First-principles data

Compound & Symmetry & System & Functional & Remark & Result \\
\hline
amorphous indium gallium zinc oxide with an atomic ratio of In:Ga:Zn = 4:2:3 & - & O atom (bonded to 1 In and 2 Ga; 3.44 Å from the defect) at interstitial H (charge -1; as a hydroxyl; nearest metals Zn at 2.5 Å, In at 2.7 Å, In at 2.7 Å, In at 2.9 Å and Ga at 3.1 Å) & r²SCAN & not checked against measurements; a learned potential made the glass; it may ionize in a larger cell; metals trap two of the electrons, and in HSE06 such forms are almost never as stable as charge +1; without the cell's charged background, about 0.2 eV higher per unit of positive charge; with the core hole its sign may differ & initial-state O 1s binding-energy shift (relative to its element's mean in the defect-free film) 0.29 eV; initial-state O 1s binding-energy shift (relative to the same atom without the defect) -0.12 eV \\
Lu$_5$Ni$_2$In$_4$ & Pbam & DFT-r2SCAN optimised structure, c$_0$ < a$_0$ < b$_0$ & LAK & - & mean Fermi velocity 4.83 ×10⁵ m/s \\
free pair of neutral zinc and osmium atoms & - & ΔE = E$_{pair}$ − ΣE_atom, lowest electronic state identified & scalar-relativistic r²SCAN & not checked against measurements; lacks spin-orbit coupling, which matters here & interaction energy (1 Å apart) 163.8 eV; interaction energy (1.1 Å apart) 102.1 eV; interaction energy (1.2 Å apart) 64.41 eV; interaction energy (1.3 Å apart) 41.23 eV; interaction energy (1.4 Å apart) 26.49 eV; interaction energy (1.5 Å apart) 16.74 eV \\
Y$_3$Al$_5$O$_{12}$ garnet & - & carbon dopant on an yttrium site (CY) & r²SCAN & - & unpaired electrons (charge +1) 0.0; unpaired electrons (charge 0) 1; unpaired electrons (charge -1) 0.0; unpaired electrons (charge -2) 1; unpaired electrons (charge -3) 0.0; local moment on the C atom (charge 0, in its PAW sphere) 0.46 μB \\